| Formula | Case | Functional | Remark | Result |
|---|---|---|---|---|
| Ir(MeCp)(cod) adsorbed on Ir(111) precovered with 3.7 NH per nm² | 1.61 nm² cell, cod: 1,5-cyclooctadiene | rev-vdW-DF2 | the layer has a lower arrangement that the search missed; the search may have missed a lower arrangement of the layer | net Bader charge on the adsorbate 0.01 e; work function change on adsorption -0.22 eV; highest harmonic wavenumber of the adsorbate 3147 cm-1 |
| SiClF on the Mo/Si-terminated (110) surface of tetragonal MoSi$_{2}$ | - | rev-vdW-DF2 | - | net Bader charge on the adsorbate -0.50 e; work function change on adsorption (one adsorbate per 1.25 nm²) 0.39 eV |
| Ru(CO)$_{5}$* on H-precovered Ru(0001), 7.5 H nm⁻² | 1.59 nm² surface supercell | rev-vdW-DF2 | a ligand is bound by another atom than usual; it may split as it lands | net Bader charge on the adsorbate -1.33 e; work function change on adsorption 0.24 eV |
| Si3H8 adsorbed on Si-terminated tetragonal WSi2(112) precovered with 9.6 CO per nm² | 1.24 nm² cell | rev-vdW-DF2 | the surface itself rearranges; the layer rearranges into a lower form than its reference; the layer has a lower arrangement that the search missed; the search may have missed a lower arrangement of the layer; may include a further rebuilding of the surface; the layer is metastable | net Bader charge on the adsorbate 0.06 e; work function change on adsorption -0.09 eV; highest harmonic wavenumber of the adsorbate 2165 cm-1 |